[DFT-r2SCAN] Sc5In2O2 in No. 74: energy of formation = -1.7 eV per atom
[DFT-r2SCAN] β-CoGa: energy of the cheapest swap of two unlike atoms = 2.24 eV
[an estimate of Ce³⁺'s light (r2SCAN+U ΔSCF and a learned potential's force constants, scaled to measurement)] tetragonal barium tungstate: estimated energy of Ce³⁺'s 5d-4f emission = 3.66 eV
[DFT-r2SCAN] W3Ga2 in P4/mbm: volume = 15 Å³ per atom
[r2SCAN+rVV10] Na2HgSiTe4 in C2, no spin: energy of formation = -0.5 eV per atom
[DFT-r2SCAN] CaCd3 in Pnma: net moment = 0.0 μB per atom
[r2SCANh] RhAsSe in No. 198: energy of formation = -0.8 eV per atom
[r2SCAN+rVV10] Nd3Dy in P63/mmc, (30-31) surface: work function = 3.1 eV
[DFT-r2SCAN] MnBe16Sn7Ge8As32 in No. 81: density = 4.99 g/cm³, energy above competing phases = 28 meV/atom, cohesive energy = 3.50 eV/atom, states at Fermi level = 0.05 per eV per atom
[DFT-r2SCAN] rock-salt cobalt(II) oxide in No. 225: density = 6.58 g/cm³, energy above competing phases = 120 meV/atom, cohesive energy = 4.86 eV/atom [measured: density 6.45 g/cm³ (cubic, 298 K), cohesive energy 937 kJ/mol (heats of formation)]
[DFT-r2SCAN] ThHfN2 in No. 166: shear modulus = 144 GPa, Young's modulus = 353 GPa
[DFT-HSE06] RbLuSe2 in No. 166: computed least direct gap = 3.54 eV, computed band gap with spin-orbit coupling = 2.65 eV
[DFT-r2SCAN] Gd2USe5 in No. 62: computed band gap = 0.3 eV
[r2SCANh] PbMg40Zn7N32 in No. 44: net moment = 0.0 μB per atom
[r2SCAN+rVV10] ScHf3S6(131) slab in No. 12: surface energy = 0.8 J/m²
[DFT-r2SCAN] BaMn4O8 in I4/m: density = 5.68 g/cm³, energy above competing phases = 61 meV/atom, cohesive energy = 5.13 eV/atom, states at Fermi level = 0.20 per eV per atom [measured: BaMn4O8 (hollandite): density 4.9 g/cm³]
[RPBE] BaCe2O4(001) slab in No. 62: adsorption energy of whole NH3 in RPBE = -0.51 eV
[r2SCAN+U] Bi2CuFeO6 in No. 14: volume = 12 Å³ per atom
[r2SCAN+rVV10] YTiSi in No. 129, no spin: density = 4.46 g/cm³, cohesive energy = 5.42 eV/atom, states at Fermi level = 0.971 per eV per atom
[DFT-r2SCAN] ε-Fe5Al8: energy of formation = -0.2 eV per atom
[DFT-r2SCAN] WAlSi(2-1-12) slab in No. 153: work function = 4.6 eV
[a learned potential (on structures that it relaxed and DFT didn't)] BiInO4 in No. 13, ion: O, by: vacancy, directions: 3: migration barrier for O by vacancies in all three directions, by a learned potential = 1.41 eV
[RPA, on RPBE's structures] Pd8Ge2As(100) slab in No. 12: adsorption energy of H in the RPA = -0.46 eV, adsorption energy of CO in the RPA = -1.04 eV, adsorption energy of H less that of CO in the RPA = 0.58 eV
[DFT-r2SCAN] Na2PdO2 in No. 71, neutral V_O defect, O-rich: defect formation energy = 3.3 eV